Task: estimate the LDA result for a (0001) film of Mn2Ga2Si (about 10 Å thick (on the ordered crystal's own axes)).
Answer: magnetic moment 0.81 μ_B/atom

Q: What does HSE give for the (100) surface of Rh4Ni5 (space group I4/mmm) (15.5 Å film)?
A: The magnetic moment is 1.05 μ_B/atom.

Task: estimate the r2SCAN+rVV10 result for the (010) surface of Fe3CoNi6 (space group P21/m) (4.0 Å film).
Answer: magnetic moment 1.53 μ_B/atom

Task: estimate the GGA-PBEsol result for NiPrGe₂(001) surface (space group No. 63) (film 4.2 angstroms in thickness).
Answer: magnetic moment 0.63 μ_B/atom

Q: What does r2SCAN+rVV10 give for the (11-20) surface of AgCrTe2 (space group R-3m) (5.9 Å film)?
A: The magnetic moment is 0.75 μ_B/atom.

Task: estimate the AM05 result for a (110) film of Fe4CoAl (about 8 Å thick).
Answer: magnetic moment 1.81 μ_B/atom

Task: estimate the r²SCAN result for a (001) film of CrAl12 (about 8 Å thick, with Zn for the outermost Al).
Answer: magnetic moment 0.21 μ_B/atom

Task: estimate the r²SCAN result for Al₅CuPtCo(110) surface (space group No. 99) (film 10.0 angstroms in thickness).
Answer: magnetic moment 0.08 μ_B/atom

Task: estimate the HSE result for Ga₂Co₃Mn(010) surface (space group No. 65) (film 17.8 angstroms in thickness) (remark: doubtful: the cells may be in different spin or electronic states, so their differences needn't come from the stated change).
Answer: magnetic moment 1.19 μ_B/atom

Task: estimate the r2SCAN+rVV10 result for FeHf₄(100) surface (space group No. 87) (film 11.5 angstroms in thickness).
Answer: magnetic moment 0.13 μ_B/atom

Task: estimate the r²SCAN result for Ni₂Se₃(0001) surface (space group No. 167) (film 5.2 angstroms in thickness).
Answer: magnetic moment 0.29 μ_B/atom

Q: What does HSE12s give for the (110) surface of CoNi2Cu (space group P4/mmm) (3.5 Å film) (remark: doubtful: the cells may be in different spin or electronic states, so their differences needn't come from the stated change)?
A: The magnetic moment is 1.04 μ_B/atom.